Task: estimate the r²SCAN result for Nb$_2$HfC$_3$ (space group Immm, orthorhombic).
Answer: heat of formation -0.9 eV/atom

Q: What does LAK give for Ta$_2$NbSn$_3$Se$_6$ (space group P-62m, hexagonal) (remark: doubtful: it includes the strain energy of another functional's geometry)?
A: The heat of formation is -0.6 eV/atom.

Q: What does PET-OMAD-S (machine-learned potential) give for ZrTaVSi$_6$ (space group P2, monoclinic)?
A: The heat of formation is -0.6 eV/atom.

Q: What does rSCAN give for Ag$_3$Bi (space group Pmmn, orthorhombic) (remark: doubtful: it includes the strain energy of another functional's geometry)?
A: The heat of formation is 0.1 eV/atom.

Task: estimate the PBEsol result for Cs4Rb2PAs (space group P-6m2).
Answer: heat of formation -0.2 eV/atom

Q: What does HSE06 give for Sc$_2$ZrAuCu$_2$Al$_3$ (space group Amm2, orthorhombic)?
A: The heat of formation is -0.6 eV/atom.

Task: estimate the PET-OMAD-S (machine-learned potential) result for Ba$_6$Se$_3$TeS$_2$ (space group C2/m, monoclinic).
Answer: heat of formation -2.0 eV/atom

Q: What does PBEsol give for CsRbHgF₆ (space group P3m1)?
A: The heat of formation is -1.8 eV/atom.

Task: estimate the HSE06 result for Sc$_3$HfSn$_2$C$_2$ (space group P3m1, trigonal) (remark: doubtful: it includes the strain energy of another functional's geometry).
Answer: heat of formation -0.8 eV/atom

Task: estimate the HSE06 result for W$_3$VGeSi$_7$ (space group P4mm, tetragonal) (remark: doubtful: it includes the strain energy of another functional's geometry).
Answer: heat of formation -0.3 eV/atom

Task: estimate the BLYP result for BaY (space group P-6m2, hexagonal).
Answer: heat of formation 0.3 eV/atom

Q: What does GAM give for ordered Al$_{1.5}$Ga$_{0.5}$YN$_3$ (space group P-6m2, hexagonal) (remark: doubtful: it includes the strain energy of another functional's geometry)?
A: The heat of formation is -0.3 eV/atom.